| compound | space group | system | experiment | functional | remark | result |
|---|---|---|---|---|---|---|
| quartz (SiO<sub>2</sub>) | P3<sub>2</sub>21 | S<sub>O</sub> defect, total magnetic moment 0 μB for q = +2 and 1 μB for q = +1 | - | DFT-r2SCAN | it has rearranged away from the named sites; the same atoms are lower as another defect; one charge would lose its carrier to a band; this method missed its lab check | (+/2+) defect level above the top of the valence band -0.92 eV; (+/2+) defect level below the bottom of the conduction band 7.53 eV |
| wurtzite AlN | - | V<sub>N</sub> defect, total magnetic moment 0 μB for q = -1 and 1 μB for q = -2 | - | HISS | the spin is unsure; this method missed its lab check | (2−/−) defect level above the top of the valence band 5.97 eV; (2−/−) defect level below the bottom of the conduction band 0.65 eV |
| HfZrO<sub>4</sub> | Cmmm | W<sub>Zr</sub> defect | - | DD-RSH-CAM | spin-orbit coupling matters here, and is left out; less sure for a partly filled d or f shell | (+/2+) defect level above the top of the valence band 3.59 eV; (+/2+) defect level below the bottom of the conduction band 2.86 eV; (0/+) defect level above the top of the valence band 4.18 eV; donor ionization energy (0/+) 2.27 eV; acceptor ionization energy (−/0) 4.74 eV; (−/0) defect level below the bottom of the conduction band 1.71 eV |
| an adatom of Sn on free-standing monolayer SnSe (puckered) | - | - | - | r2SCAN+rVV10 + SOC | such values missed their lab check | (+/2+) defect level above the top of the valence band 0.42 eV; (+/2+) defect level below the bottom of the conduction band 0.88 eV; Fermi-level position of the +2/+1 charge-state transition, with the vacuum level as zero -4.22 eV; (0/+) defect level above the top of the valence band 0.56 eV; donor ionization energy (0/+) 0.74 eV; Fermi-level position of the +1/0 charge-state transition, with the vacuum level as zero -4.08 eV |
| cuprite (Cu<sub>2</sub>O) | - | Ti<sub>i</sub> defect | - | DFT-HSE06 | a lower state may be missing; spin-orbit coupling matters here, and is left out; less sure for a partly filled d or f shell; this method missed its lab check | (2+/3+) defect level above the top of the valence band 0.70 eV; (2+/3+) defect level below the bottom of the conduction band 1.33 eV |
| diamond cubic Si | Fd-3m | nearest-neighbor B<sub>Si</sub>–Ga<sub>Si</sub> pair, lowest-energy structure taken separately for each charge | - | DD-r2SCAN | the pair may not be bound | (2−/−) defect level above the top of the valence band 0.44 eV; pressure derivative of the (-1/-2) level position above the valence-band maximum -9 meV/GPa; shift per unit pressure of the (-1/-2) trap depth measured from the conduction band edge, E<sub>C</sub> − E<sub>T</sub> -8 meV/GPa |
| substitutional defect Br_Te in an unsupported 2H-MoTe<sub>2</sub> sheet one monolayer thick | - | - | - | r2SCAN+rVV10 | such values missed their lab check | (0/+) defect level above the top of the valence band 0.75 eV; donor ionization energy (0/+) 0.43 eV; Fermi-level position of the +1/0 charge-state transition, with the vacuum level as zero -4.33 eV; acceptor ionization energy (−/0) 1.29 eV; (−/0) defect level below the bottom of the conduction band -0.12 eV; Fermi-level position of the 0/-1 charge-state transition, with the vacuum level as zero -3.79 eV |
| zincblende ZnSe | - | Al<sub>Zn</sub> defect | ZnSe (F-43m): defect level below the conduction band 26.3 meV (for Al, donor, Zn site), defect level below the conduction band 26.3 meV (for Al, shallow donor) | r2SCAN with HSE06 band edges + a hydrogenic model with r2SCAN's band mass | the host's gap may be too narrow; this method missed its lab check | (0/+) defect level above the top of the valence band 2.40 eV; donor ionization energy (0/+) 0.02 eV |
| zincblende InAs | - | Au<sub>i</sub> defect | - | r2SCAN+rVV10 with HSE06 band edges + a hydrogenic model with r2SCAN's band mass | a lower state may be missing; spin-orbit coupling matters here, and is left out; less sure for a partly filled d or f shell; this method missed its lab check | (0/+) defect level above the top of the valence band 0.42 eV; donor ionization energy (0/+) 0.00 eV |
| monoclinic ZrO<sub>2</sub> | - | Ir<sub>Zr</sub> defect | - | DD-RSH-CAM | spin-orbit coupling matters here, and is left out; less sure for a partly filled d or f shell; the carriers may be the host's own; a charge may not be stable | (2+/3+) defect level above the top of the valence band 0.53 eV; (2+/3+) defect level below the bottom of the conduction band 5.76 eV |
| substitutional defect Mn_S in an unsupported 2H-WS<sub>2</sub> sheet one monolayer thick | - | - | - | rev-vdW-DF2 | such values missed their lab check | (0/+) defect level above the top of the valence band -0.10 eV; donor ionization energy (0/+) 1.96 eV; Fermi-level position of the +1/0 charge-state transition, with the vacuum level as zero -6.03 eV; acceptor ionization energy (−/0) 1.94 eV; (−/0) defect level below the bottom of the conduction band -0.08 eV; Fermi-level position of the 0/-1 charge-state transition, with the vacuum level as zero -3.99 eV |
| interstitial molybdenum within the layer of free-standing single-layer 2H-WSe<sub>2</sub> | - | - | - | r2SCAN+rVV10 | the same atoms are lower as another defect; such values missed their lab check | (0/+) defect level above the top of the valence band 0.39 eV; donor ionization energy (0/+) 1.31 eV; Fermi-level position of the +1/0 charge-state transition, with the vacuum level as zero -4.96 eV; acceptor ionization energy (−/0) 1.65 eV; (−/0) defect level below the bottom of the conduction band 0.06 eV; Fermi-level position of the 0/-1 charge-state transition, with the vacuum level as zero -3.70 eV |
| A-type La<sub>2</sub>O<sub>3</sub> | - | nearest-neighbor Ge<sub>La</sub>–V<sub>O</sub> pair, lowest-energy structure taken separately for each charge | - | DFT-r2SCAN | its two charges lie on unlike sites or axes; not checked against measurements | (+/3+) defect level above the top of the valence band 2.06 eV; pressure derivative of the (+3/+1) level position above the valence-band maximum -11 meV/GPa; shift per unit pressure of the (+3/+1) trap depth measured from the conduction band edge, E<sub>C</sub> − E<sub>T</sub> 13 meV/GPa |
| As<sub>2</sub>Se<sub>3</sub> | C2/m | Br<sub>Se</sub> defect, at the 4i position with 3 As nearest neighbours at 2.62 Å on average | - | DFT-HSE06 | this method missed its lab check | (−/+) defect level above the top of the valence band 0.85 eV; (−/+) defect level below the bottom of the conduction band 0.17 eV |
| Y substituting for Hf in free-standing monolayer 1T-HfS<sub>2</sub> | - | - | - | dielectric-dependent range-separated hybrid r2SCAN | depends on the cell's size; such values missed their lab check | (0/+) defect level above the top of the valence band 0.42 eV; donor ionization energy (0/+) 2.64 eV; Fermi-level position of the +1/0 charge-state transition, with the vacuum level as zero -7.08 eV |
| monoclinic HfO2 | P21/c | Ru on Hf's site | - | DD-RSH-CAM | not converged with the cell's size; less sure for a partly filled d or f shell; the carriers may be the host's own; a charge may not be stable | (+/3+) defect level above the top of the valence band 0.69 eV; (+/3+) defect level below the bottom of the conduction band 6.09 eV |